Computed values

The etch step (*O)SiF3 + HBr(g) → *OH + SiBrF3(g) (HBr breaking the last Si-O back bond; once the site has reacted with 1 HF) on hydroxylated (0001) surface of α-quartz SiO2 with 9.7 geminal Si-OH groups per nm² (1.44 nm² cell) was studied in transition-state theory on r2SCAN+rVV10 (remark: this method missed its lab check on barriers), where its base-10 logarithm of the reaction rate in s⁻¹ per unoccupied site, starting from the gaseous reactant at 1 Torr and 25 °C equals -21.1, its base-10 logarithm of the reaction rate in s⁻¹ per unoccupied site, starting from the gaseous reactant at 1 Torr and 250 °C equals -11.2, its base-10 logarithm of the reaction rate in s⁻¹ per unoccupied site, starting from the gaseous reactant at 1 Torr and 600 °C equals -5.8, its log10 of the rate constant in s⁻¹ for reaction from the adsorbed state at 25 °C equals -14.7 and its log10 of the rate constant in s⁻¹ for reaction from the adsorbed state at 250 °C equals -3.2.

the reaction Co(CH3CH(CH3)NCHCHNC(CH3)CH3)* → Co* + CH3CH(CH3)NCHCHNC(CH3)CH3* on Al/Co-terminated CoAl(110) was studied in harmonic transition-state theory on RPBE//rev-vdW-DF2 (remark: the saddle has no imaginary mode on a rigid slab; may include the slab's own magnetism; the program warned about an electronic state), where its log10(k1/s⁻¹), forward step, T = 200 °C equals 0.7, its log10(k1/s⁻¹), forward step, T = 300 °C equals 2.8 and its log10(k1/s⁻¹), forward step, T = 400 °C equals 4.3.